indium gallium zinc oxide in P2/m, #10, Li–F defect pair (Li_Zn–F_O), Ga and Zn ordered in rows, charge +1, spin 1/2, on the O site with 3 In and 1 Zn at a mean 2.12 Å, about Cs symmetry, nucleus: Zn with 4 O at 1.93 to 1.98 Å, 2.53 Å from the atom with the most spin
functional: PBEsol on HSE06 geometries
remark: the isotropic part lacks core polarization
⁶⁷Zn isotropic hyperfine interaction A_iso: -11.7 MHz
axial hyperfine parameter b(⁶⁷Zn) (where A∥ = a + 2b): 4.16 MHz

beta-trisilicon tetranitride in P6₃/m, #176, H–vacancy defect pair (Hᵢ–Va_N), charge +1, spin 1/2, on the N site with 3 Si at a mean 1.73 Å, about Cs symmetry, nucleus: H with 1 Si at 1.54 Å, part of the defect, 2.18 Å from the atom with the most spin
functional: DFT-HSE06
remark: this charge is never the stable one
¹H principal hyperfine coupling constant (smallest in magnitude): 34.2 MHz
¹H hyperfine parameter A2 (principal values ordered by magnitude): 35.4 MHz
¹H HFC Azz (principal value of largest magnitude): 105 MHz

antipolar Pbca phase of HfO₂, clamped to the polar phase's (101) plane at -3% biaxial strain, in its own lowest orientation
functional: r2SCAN+rVV10
cell volume normalized per cation site: 31.86 Å³
σin-plane, mean (+ tensile, − compressive): -12.3 GPa

one Mo adatom on Cl/Si(100)-(2×1) with Cl–Si–Si–Cl dimers
functional: r2SCAN+rVV10
remark: this method missed its lab check on barriers; the search for paths was incomplete; the adatom is metastable, as it's lower once it enters or rearranges the surface; it may sink or react before it hops; a saddle lies slightly off the traced path; it lies within the top layers, so is no ordinary adatom; assumes that the spin changes freely along the path
lowest hopping diffusion barrier: 0.942 eV
activation energy for surface diffusion by hopping, second-lowest-barrier direction: 1.024 eV

α-cristobalite SiO2(101) with 4.9 single silanols per nm², reaction O-H* + SiMe3(NEt2) → O-SiMe2(NEt2)* + CH4 (first ligand exchange), 1.63 nm² cell
functional: transition-state theory on ωB97M-V//r2SCAN+rVV10
remark: r2SCAN+rVV10 missed its lab check on barriers
log10 of the rate constant in s⁻¹ from the adsorbed state at 100 °C: -13.1
log10 of the rate constant in s⁻¹ from the adsorbed state at 200 °C: -7.6
log10 of the rate constant in s⁻¹ from the adsorbed state at 300 °C: -3.9
log10 of the rate constant in s⁻¹ from the adsorbed state at 400 °C: -1.4

HF-assisted hydrolysis of the Si–N bond in the silicon nitride cluster model Si(NHSiH₃)₂(OH)-NHSiH₃ in aqueous solution, 3 further explicit waters, etchant at 1 mol/L, associative path
functional: ωB97M-V/C-PCM//B3LYP-D4
remark: this method missed its lab check
Gibbs free energy of the reactant complex relative to the separated reactants at 25 °C: 26.7 kJ mol⁻¹
Gibbs energy of activation Δ‡G for TS1 measured from the isolated reactants (formation of the Si-O bond, 25 °C): 66.3 kJ mol⁻¹
Gibbs free energy of the intermediate (adduct) relative to the separated reactants at 25 °C: 56.9 kJ mol⁻¹
Gibbs free energy of the product complex relative to the separated reactants at 25 °C: -16.7 kJ mol⁻¹

O vacancy with 2 added F atoms near the amorphous SiO₂/amorphous InGaZnO₄ interface, 1.6 Å into the amorphous SiO2 from interface 1
functional: DFT-r2SCAN
remark: one site in one model; not checked against measurements
EB (positive = exothermic binding) from 2 atomic F, same charge 0 on both sides of the reaction: 10.61 eV
−ΔE for the capture of 2 free F atoms, EF at the VBM of a-InGaZnO₄: 6.18 eV
total binding energy with respect to 2 isolated F atoms (positive = stable), Fermi level at the middle of the a-InGaZnO₄ band gap: 7.69 eV
total energy gain from adding 2 free F atoms, with the Fermi level at the bottom of the conduction band of amorphous InGaZnO₄: 9.20 eV

amorphous Al₂O₃ surface with an OH density of 7.2 nm⁻², reaction GeCl4 → GeCl3* + Cl*, 1.11 nm² cell
functional: HSE06-D3(BJ)//r2SCAN+rVV10
remark: r2SCAN+rVV10 missed its lab check on barriers; a lower path may exist; one patch of a glass that a learned potential made; the saddle may be that of another motion; the slab has a lower form
transition-state energy relative to the separated reactants: -0.11 eV

tungsten hemicarbide in P3̄1m, #162, Al on the W site (Al_W), rich limits set by the pure elements or spontaneous vacancies, ignoring other compounds
functional: DFT-r2SCAN
remark: not checked against measurements
heat of solution of bulk aluminum at the W-rich limit: 0.09 eV
heat of solution of bulk aluminum at the C-rich limit: 0.05 eV

vitreous ZrSiO₄, reaction Zr-O + H2O → Zr-OH + H-O of one molecule with one Zr-O bond, lowest found in a search over such bonds
functional: r2SCAN on r2SCAN+rVV10 geometries
remark: barely checked against measurements; a learned potential made the glass; probably about 0.2 eV too low, to judge by coupled cluster on molecules; the search is unsure in glasses with a metal; the attacked bond doesn't fully break
relative TS energy ΔETS (w.r.t. the gas-phase reactant and guest-free glass): -0.75 eV

CH3I adsorbed on Si-terminated tetragonal MoSi2(112)
functional: rev-vdW-DF2
ΔE_ZPE upon adsorption: 0.02 eV
net Bader charge of the adsorbate: 0.11 e
Δφ on adsorption at 1.24 nm² per adsorbate: -0.57 eV
ω_max of the adsorbate (harmonic): 3106 cm⁻¹

(2×2)-O/Ru(0001) (0.25 ML, hcp hollow), surface O atom (bonded to Ru, and to C of the adsorbate; 0.9 Å above the adsorbate-free surface's top heavy atom) beside intact adsorbed thiophene, coverage 0.99 per nm²
functional: PBEsol ΔSCF on r2SCAN+rVV10 geometries
remark: its lab check passed, but had no case like this; partly dissociated, with a bond stretched by over 18%; a bond of the surface opens
O 1s core-level binding energy (CLBE, Fermi-level reference, aligned to one measured peak): 530.43 eV

gas-phase CH₄ activation by RhCl(CO)₂ through oxidative addition to yield RhH(CH₃)Cl(CO)₂
functional: ωB97X-D3(BJ)
molar activation entropy from infinitely separated reactants along the singlet reaction path at 1 bar and 298 K: -137.0 J/(mol K)
ZPE contribution to ΔH‡ relative to the separated reactants on the singlet surface: -2.7 kJ mol⁻¹

the reaction CH3CH2OH* + N(CH3)2* → HN(CH3)2* + CH3CH2O* on Mo(110)
functional: rev-vdW-DF2
remark: this method missed its lab check
transition-state energy relative to the separately adsorbed reactants: 0.44 eV

Os2Al3-type Ru2Al3(110) / 4 atomic planes of hcp Ru(0001) / Os2Al3-type Ru2Al3(110) junction, listed from the bottom up, matched at 3:15:3 surface cells, strained by up to 2.3%, each crystal's close-packed rows turned from the last one's by 25° then 25°
functional: PBEsol + Landauer transport
remark: the same calculation in r2SCAN missed its lab check on sharp joins of pure metals; an idealized interface
Sharvin-corrected specific resistance: 3.16 fΩ m²
mean electron reflectivity: 62.2 %
ballistic Landauer conductance per unit area: 0.1968 ×10¹⁵ S/m²

wz-AlN:Li,P with 16.7% Li and 16.7% P as percentages of all cation sites, stress-free, one quasi-random Al32Li8P8N48 cell
functional: DFT-r2SCAN
remark: the same calculation in HSE06 missed its lab check
computed band gap Eg (counting any defect levels): 0.62 eV

porous OSG (SiCOH) with CH3/Si = 2/3 (Si₂₇C₁₈O₄₅H₅₄ cell), reaction Si-O + HCl → Si-Cl + H-O of one molecule with one Si-O bond, at one 1.63 Å bond picked for a low transition state, with the attacked Si bonded to 3 O and 1 C, and the leaving O to 2 Si at an angle of 144° to the bond
functional: r2SCAN on r2SCAN+rVV10 geometries
remark: barely checked against measurements; the glass is a bond-switching model; probably about 0.2 eV too low, to judge by coupled cluster on molecules
relative TS energy ΔETS (w.r.t. the gas-phase reactant and guest-free glass): 1.05 eV
transition-state energy above the molecule's lowest state beside the bond: 1.19 eV

rock-salt AlN with 6.25% Hf substitution and 2.08% compensating cation vacancies (both per cation site), stress-free, one quasi-random Al44Hf3N48 cell
functional: DFT-PBEsol
remark: not checked against measurements
a lattice parameter: 4.090 Å

neutral In atom interacting with a neutral Re atom in vacuum, lowest electronic state found, relative to the separate atoms
functional: scalar-relativistic PBE0
remark: not checked against measurements; lacks spin-orbit coupling, which matters here
energy relative to the separated atoms at R = 1.1 Å: 179.4 eV
energy relative to the separated atoms at R = 1.2 Å: 117.7 eV
energy relative to the separated atoms at R = 1.3 Å: 78.00 eV
energy relative to the separated atoms at R = 1.4 Å: 51.91 eV
energy relative to the separated atoms at R = 1.5 Å: 34.54 eV
energy relative to the separated atoms at R = 1.6 Å: 22.92 eV

an Al dangling bond (backed by three N) near the interface of Si3N4 on the polar faces of Al0.25Ga0.75N, 0.7 Å into the Al0.25Ga0.75N from interface 1, the metal face, (0001), of Al0.25Ga0.75N against Si3N4
functional: HISS
remark: one site in one model; shallow levels aren't counted
thermodynamically stable charge state for EF at the Al₀.₂₅Ga₀.₇₅N valence band maximum: 1 e
favored charge state under n-type-limit conditions, EF = EC of Al₀.₂₅Ga₀.₇₅N: 0.00 e

gas-phase dissociative electron attachment e⁻ + MoF5(SMe) → MoF4(SMe)⁻ + F
functional: B2GP-PLYP-D3(BJ)//ωB97X-D3(BJ)
remark: not checked against measurements
reaction threshold energy from thermochemistry at 0 K: 0.58 eV

the reaction Ni(tmeda)Cl2* + SiI3* → Ni(tmeda)Cl* + SiClI3* on Ni/Si-terminated NiSi(111), tmeda: tetramethylethylenediamine
functional: r2SCAN+rVV10//rev-vdW-DF2
remark: the same calculation in rev-vdW-DF2 missed its lab check; the path may rise further; only an estimate, as no saddle converged
transition-state energy relative to the separately adsorbed reactants: 0.72 eV

bare AlN (101̄0) substrate, surface Al atom (bonded to 3 N, and to O of the adsorbate; 0.1 Å above the adsorbate-free surface's top heavy atom) beside intact adsorbed acetylacetone (enol), coverage 1.08 per nm²
functional: r2SCAN ΔSCF on r2SCAN+rVV10 geometries
remark: its lab check passed, but had no case like this; its calibration, in a metal, may not carry over; at best metastable, as a reacted form is lower
Al 2p3/2 XPS peak position on a binding-energy scale zeroed at the adsorbate-free surface's vacuum level and calibrated with one measured line: 78.44 eV

clean W(110) surface, Cl atom (bonded to 3 W of the surface) of the adsorbed product of the step MoO2Cl2 → MoO2Cl* + Cl*, coverage 0.88 per nm²
functional: r2SCAN ΔSCF on r2SCAN+rVV10 geometries
remark: its lab check passed, but had no case like this; the product may have lower forms
Cl 2p3/2 core-level binding energy (CLBE, Fermi-level reference, aligned to one measured peak): 199.53 eV